According to optB86b-vdW on r2SCAN geometries, solute Be atoms in zirconium diboride [P6/mmm, No. 191] (element-rich limits at μ_i = μ_i(pure element) or where a vacancy formation energy reaches zero, other compounds neglected) (remark: the same calculation in r2SCAN missed its lab check; may not be converged with the cell's size; this route is in doubt) has an equilibrium activation energy of diffusion by Zr vacancies, from its most stable site (Zr-rich) of 14.81 eV and an equilibrium activation energy of diffusion by Zr vacancies, from its most stable site (B-rich) of 6.91 eV.

According to r2SCAN, dissolved Hf in ZrC [Fm-3m] (rich limits set by the pure elements or spontaneous vacancies, ignoring other compounds) (remark: this method missed its lab check; this route is in doubt) has an equilibrium activation energy of diffusion by Zr vacancies, from its most stable site (Zr-rich) of 12.35 eV and an equilibrium activation energy of diffusion by Zr vacancies, from its most stable site (C-rich) of 11.20 eV.